{"formula": "a-InGaZnO4 (cooling rate 3 K/ps)", "case": "In atom (with a share of the trapped electrons; neighbours O at 2.13, 2.15 and 2.16 Å; nearest metal Ga at 2.60 Å; 2.11 Å from the defect) at an O vacancy holding one H (charge -1; as H on metal; the missing O was bonded to 1 Ga and 3 Zn; nearest metals Zn at 2.0 Å, Ga at 2.0 Å, In at 2.1 Å, Zn at 2.8 Å and Ga at 2.9 Å)", "xc": "LAK ΔSCF on r²SCAN geometries", "remark": "not checked against measurements; a learned potential made the glass; metals trap two of the electrons, and in HSE06 such forms are almost never as stable as charge +1; without the cell's charged background, about 0.2 eV higher per unit of positive charge", "In 3d BE shift vs. mean In BE of the defect-free film [eV]": -0.10}
{"formula": "a-In–Ga–Zn–O with cation ratio In:Ga:Zn = 2:1:2", "case": "In atom (neighbours O at 2.03, 2.04, 2.07 and 2.08 Å; nearest metal Ga at 3.01 Å; 2.4 Å from the defect) at an O vacancy (charge +2; the missing O was bonded to 2 In and 1 Zn; nearest metals In at 2.3 Å, In at 2.4 Å, Zn at 2.8 Å, In at 2.8 Å and In at 3.1 Å)", "xc": "r²SCAN ΔSCF", "remark": "not checked against measurements; a learned potential made the glass; without the cell's charged background, about 0.2 eV higher per unit of positive charge", "In 3d BE shift vs. mean In BE of the defect-free film [eV]": 0.37}
{"formula": "a-In–Ga–Zn–O with cation ratio In:Ga:Zn = 10:1:1", "case": "In atom (neighbours O at 2.07, 2.09, 2.12, 2.18 and 2.22 Å; nearest metal Zn at 3.30 Å; 2.28 Å from the defect) at an O vacancy (charge +2; the missing O was bonded to 3 In and 1 Zn; nearest metals Zn at 2.1 Å, In at 2.2 Å, In at 2.3 Å, In at 2.3 Å and Ga at 3.4 Å)", "xc": "r²SCAN ΔSCF", "remark": "not checked against measurements; a learned potential made the glass; without the cell's charged background, about 0.2 eV higher per unit of positive charge", "In 3d BE shift vs. mean In BE of the defect-free film [eV]": 0.25}
{"formula": "amorphous In-Ga-Zn oxide (In:Ga:Zn = 3:1:1)", "case": "In atom (with a share of the trapped electrons; neighbours O at 2.10, 2.25, 2.28 and 2.29 Å; nearest metal In at 2.78 Å; 4.9 Å from the defect) at interstitial H (charge -1; as a hydroxyl; nearest metals Zn at 2.5 Å, Ga at 2.5 Å, Zn at 2.5 Å, In at 2.6 Å and In at 2.8 Å)", "xc": "r²SCAN ΔSCF", "remark": "not checked against measurements; a learned potential made the glass; it may ionize in a larger cell; metals trap two of the electrons, and in HSE06 such forms are almost never as stable as charge +1; includes a lasting rearrangement of the glass; without the cell's charged background, about 0.2 eV higher per unit of positive charge", "In 3d BE shift vs. mean In BE of the defect-free film [eV]": -0.24}
{"formula": "In-Ga-O in the amorphous phase (In:Ga at. ratio 1:2)", "case": "In atom (neighbours O at 2.12, 2.15, 2.16 and 2.26 Å; H at 1.77 Å; nearest metal Ga at 2.99 Å; 1.77 Å from the defect) at interstitial H (charge -1; as H on metal; nearest metals In at 1.8 Å, Ga at 1.9 Å, Ga at 3.2 Å, In at 3.3 Å and Ga at 3.7 Å)", "xc": "r²SCAN ΔSCF", "remark": "not checked against measurements; a learned potential made the glass; usually not the lowest form at this charge; without the cell's charged background, about 0.2 eV higher per unit of positive charge", "In 3d BE shift vs. mean In BE of the defect-free film [eV]": -0.36}
{"formula": "a-In–Ga–Zn–O with cation ratio In:Ga:Zn = 2:1:1", "case": "In atom (neighbours O at 2.14, 2.17, 2.22, 2.26 and 2.31 Å; H at 1.97 Å; nearest metal Zn at 3.02 Å; 1.97 Å from the defect) at an O vacancy holding one H (charge +1; as H on metal; the missing O was bonded to 2 In, 1 Ga and 1 Zn; nearest metals In at 2.1 Å, Zn at 2.2 Å, In at 2.2 Å, Ga at 2.5 Å and Zn at 3.0 Å)", "xc": "HSE06 ΔSCF on r²SCAN geometries", "remark": "not checked against measurements; a learned potential made the glass; without the cell's charged background, about 0.2 eV higher per unit of positive charge", "In 3d BE shift vs. mean In BE of the defect-free film [eV]": 0.26}
{"formula": "epitaxial In0.5Al0.5As constrained to the in-plane lattice of its In0.5Ga0.5As(001) substrate", "case": "mean line of the regular In atoms inside the In0.5Al0.5As in a stack", "xc": "HSE06 ΔSCF", "remark": "one small model of the interface; the alloy is an ordered stand-in; includes this model's interface dipole", "In 3d core-level shift with respect to the mean binding energy in the In0.5Ga0.5As interior [eV]": 0.08}
{"formula": "amorphous In-Zn oxide (In:Zn = 5:1)", "case": "In atom (with a share of the trapped electrons; neighbours O at 2.13, 2.28 and 2.31 Å; nearest metal In at 3.19 Å; 3.54 Å from the defect) at interstitial H (charge -1; as a hydroxyl; nearest metals Zn at 2.4 Å, Zn at 2.5 Å, In at 2.7 Å, In at 2.7 Å and In at 3.5 Å)", "xc": "LAK ΔSCF on r²SCAN geometries", "remark": "not checked against measurements; a learned potential made the glass; it may ionize in a larger cell; metals trap two of the electrons, and in HSE06 such forms are almost never as stable as charge +1; includes a lasting rearrangement of the glass; without the cell's charged background, about 0.2 eV higher per unit of positive charge", "In 3d BE shift vs. mean In BE of the defect-free film [eV]": -0.41}
{"formula": "a-In–Ga–Zn–O with cation ratio In:Ga:Zn = 4:1:1", "case": "In atom (with a share of the trapped electrons; neighbours O at 2.08, 2.10 and 2.15 Å; nearest metal In at 2.86 Å; 1.48 Å from the defect) at an O vacancy (charge 0; the missing O was bonded to 3 In; nearest metals In at 1.5 Å, In at 1.9 Å, In at 2.9 Å, In at 3.5 Å and In at 3.7 Å)", "xc": "r²SCAN ΔSCF", "remark": "not checked against measurements; a learned potential made the glass; the structure isn't a minimum in HSE06", "In 3d BE shift vs. mean In BE of the defect-free film [eV]": -0.47}
{"formula": "a-In–Ga–Zn–O with cation ratio In:Ga:Zn = 1:3:6", "case": "In atom (neighbours O at 2.05, 2.21, 2.24 and 2.30 Å; H at 1.72 Å; nearest metal Zn at 3.02 Å; 1.72 Å from the defect) at an O vacancy holding two H (charge 0; as two H on metals; the missing O was bonded to 1 In, 1 Ga and 2 Zn; nearest metals Ga at 1.8 Å, Zn at 1.8 Å, Zn at 2.5 Å, In at 2.9 Å and Zn at 3.5 Å)", "xc": "HSE06 ΔSCF on r²SCAN geometries", "remark": "not checked against measurements; a learned potential made the glass; includes a lasting rearrangement of the glass", "In 3d BE shift vs. mean In BE of the defect-free film [eV]": 0.13}
{"formula": "amorphous form of In2O3", "case": "In atom (with a share of the trapped electrons; neighbours O at 2.05, 2.20, 2.30 and 2.50 Å; nearest metal In at 2.90 Å; 3.86 Å from the defect) at interstitial H (charge -1; as a hydroxyl; nearest metals In at 2.7 Å, In at 2.9 Å, In at 2.9 Å, In at 3.0 Å and In at 3.2 Å)", "xc": "LAK ΔSCF on r²SCAN geometries", "remark": "not checked against measurements; a learned potential made the glass; the structure isn't a minimum in HSE06; it may ionize in a larger cell; metals trap two of the electrons, and in HSE06 such forms are almost never as stable as charge +1; includes a lasting rearrangement of the glass; without the cell's charged background, about 0.2 eV higher per unit of positive charge", "In 3d BE shift vs. mean In BE of the defect-free film [eV]": -0.43}
{"formula": "monoclinic gallia", "case": "In substitutional on Ga paired with a native Ga interstitial, charge +1, on the Ga site with 6 O at 1.94 to 2.07 Å, atom: In with 6 O at 2.09 to 2.22 Å, part of the defect", "xc": "PBEsol ΔSCF on r²SCAN geometries", "remark": "such values missed their lab check, which had only other elements", "In 3d BE shift referenced to the indium-on-gallium defect with charge 0 [eV]": 0.37}
{"formula": "a-In–Ga–Zn–O with cation ratio In:Ga:Zn = 4:2:3", "case": "In atom (with a share of the trapped electrons; neighbours O at 2.12, 2.16, 2.18 and 2.20 Å; nearest metal In at 3.09 Å; 2.07 Å from the defect) at an O vacancy (charge 0; the missing O was bonded to 3 In and 1 Zn; nearest metals In at 1.7 Å, In at 2.1 Å, Zn at 2.4 Å, In at 2.7 Å and Zn at 3.1 Å)", "xc": "r²SCAN ΔSCF", "remark": "not checked against measurements; a learned potential made the glass; it may ionize in a larger cell", "In 3d BE shift vs. mean In BE of the defect-free film [eV]": -0.73}
{"formula": "a-In–Ga–Zn–O with cation ratio In:Ga:Zn = 1:1:2", "case": "In atom (with a share of the trapped electrons; neighbours O at 2.08, 2.26, 2.32 and 2.40 Å; nearest metal Zn at 2.64 Å; 3.47 Å from the defect) at interstitial H (charge -1; as a hydroxyl; nearest metals Zn at 2.3 Å, Zn at 2.4 Å, In at 2.5 Å, Ga at 2.6 Å and Ga at 2.8 Å)", "xc": "r²SCAN ΔSCF", "remark": "not checked against measurements; a learned potential made the glass; it may ionize in a larger cell; metals trap two of the electrons, and in HSE06 such forms are almost never as stable as charge +1; without the cell's charged background, about 0.2 eV higher per unit of positive charge", "In 3d BE shift vs. mean In BE of the defect-free film [eV]": -0.85}
{"formula": "amorphous Al2O3 film on amorphous InGaZnO4", "case": "In atom (bonded to 4 O at 2.07 to 2.29 Å and 1 N at 2.14 Å; bonded to the added N; 1.1 Å into the amorphous InGaZnO4 from the interface) at an O vacancy with added N (charge -1; 2.5 Å into the amorphous InGaZnO4 from the interface) in a stack", "xc": "HSE06 ΔSCF", "remark": "atoms' shifts narrowly missed their lab check; one small model of the interface; includes a wider rearrangement of the stack", "In 3d binding energy shift with respect to the same atom without the defect [eV]": -0.75}
{"formula": "amorphous Al2O3 film on amorphous InGa3Zn2O8", "case": "In atom (bonded to 5 O at 2.10 to 2.20 Å; 6.7 Å into the amorphous InGa3Zn2O8 from the interface) in a stack", "xc": "r²SCAN ΔSCF on HSE06 geometries", "remark": "atoms' shifts narrowly missed their lab check; one small model of the interface", "In 3d chemical shift from the average binding energy in the bulk-like region of the amorphous InGa3Zn2O8 [eV]": 0.07}